First-principles data

* Al2BP3 in Cm, Si substituting for Al (site 1 of 4), 1 in 24: DFT-HSE06 calculated largest eigenvalue gap in the neighborhood of the Fermi level 1.587 eV, calculated energy separation between the highest filled and lowest empty states 0.000 eV
* orthorhombic CoIr2Ni3GeSi5 in Pmm2: PBEsol+DMFT largest paramagnetic-state d-shell local moment at long times 0.353 μB, largest instantaneous d-shell moment m_inst 1.363 μB, quasiparticle mass renormalisation 1.505
* tetragonal ordered GaP0.2As0.4Sb0.4 in I-4m2: SevenNet-0 (machine-learned potential) shear modulus (VRH average) 19.32 GPa, E_VRH 51.31 GPa, elastic modulus C11 77.82 GPa, elastic modulus C12 30.18 GPa, elastic modulus C13 39.72 GPa, elastic modulus C33 73.69 GPa
* monoclinic CaMgF4 in C2/c: DFT-PBEsol mean atomic volume 12.2 Å³/atom
* SrCu2O2 in I4_1/amd, No. 141, B on the Cu site, 1 in every 12 substituted: DFT-PBEsol ΔE_sub -0.56 eV
* hexagonal VNi6Ge6 (10-11) in P6/mmm, 11.3 Å film: DFT-PBEsol magnetic moment 0.16 μB per atom
* rhombohedral RuMn3S6 in R-3, point defect Zn_{Mn} (site 1 of 2), 1 in 9: HSE12s (remark: not the ground state; doubtful) maximum site-projected spin moment 4.328 μB
* Cd2ZnO3 in Imm2: DFT-PBEsol formation energy per atom -1.15 eV/atom
* KNaC2 in Pnma, (010) surface, 5.4 Å film: DFT (LDA) EA 1.17 eV
* trigonal Ba2SH2 in P-3m1, point defect Se_{S}, 1 in 6: DFT-HSE06 lattice parameter a 4.515 angstrom, cell length c 7.346 angstrom, average bond length at the dopant site (6 nearest neighbors) 3.245 angstrom, lattice volume change on a per-atom basis 0.944 %
* tetragonal Be12Fe in I4/mmm, point defect Pt_{Fe}, 1 in 4: DFT-r2SCAN near-Fermi-level density of states (DOS, window half-width ≈ 0.4 eV) 0.168 states/eV per atom
* Hf2NbTe6, neutral Te vacancy (next to 3 Hf) in a sheet, 27-atom cell: r2SCAN+D3(BJ)-ATM work function φ 4.84 eV